DFT results

compound & symmetry & case & functional & result \\
\hline
monoclinic As3Sc8Se4 & C2/m & - & DFT-PBEsol & average DOS within approximately ±0.4 eV of the Fermi level 0.462 states/eV per atom; shear modulus (VRH average) 52.51 GPa; E_VRH 130.6 GPa; Poisson's ratio (Voigt–Reuss–Hill average) 0.243 \\
(100)-oriented tetragonal GeLa3N surface & P4/mbm & thickness t = 7.0 Å & DFT-PBEsol & average DOS within approximately ±0.2 eV of the Fermi level 1.246 states/eV per atom \\
tetragonal ordered Cs1.5Rb0.5Te & P-4m2 & selenium-for-tellurium substitution (Se_Te), substitution level 1/8 & hybrid DFT (HSE06) & theoretical largest energy gap near the Fermi level 2.504 eV; theoretical E_LUMO − E_HOMO 2.504 eV \\
tetragonal AlCu2Ta & P4mm & neutral aluminum-on-tantalum antisite defect (Al_Ta), supercell size: 32 atoms & DFT (r2SCAN) & mean radial displacement of the defect's first coordination shell (positive outward) -0.009 Å; greatest distance moved by any host atom 0.095 Å \\